Calculated properties

compound  case  method  remark  result
V_GaH_3 near the interface of amorphous SiO₂ on amorphous InGaZnO₄  within non-crystalline InGaZnO₄, 2.6 Å from interface no. 1  HISS  one site in one model; one charge is only metastable; the glass itself may hold the carrier; includes a wider rearrangement of the stack; the same calculation in HSE06 missed its lab check  defect level (+1/0) above EV of a-InGaZnO₄ -0.03 eV
oxygen interstitial near the heterointerface of an amorphous Al₂O₃ film on amorphous InGaZnO₄  1.5 Å into the amorphous InGaZnO4 from interface 2, bonded to 1 In + 2 O at charge +2, bonded to 1 Al + 1 Ga + 1 In + 1 Zn at charge -2  TASK  one site in one model; the glass itself may hold the carrier; includes a wider rearrangement of the stack; not converged with the cell's size; its depth differs with its charge; the same calculation in HSE06 missed its lab check  defect level (+1/-2) above EV of a-InGaZnO₄ 0.60 eV